Calculated properties

formula	space group	functional	absorption edge at α = 10 μm⁻¹ [eV]	reflectance R at λ = 589 nm [%]	n(589 nm)	absorption index k at 589 nm	n(193 nm)	absorption index k at 193 nm
Y2SrF8	C2/m, No. 12	DFT-PBEsol	8.311	5.668	1.625	0.000	1.806	0.000
SrZrO3	Pmc21	DFT-PBEsol	4.102	15.05	2.268	0.000	2.585	1.453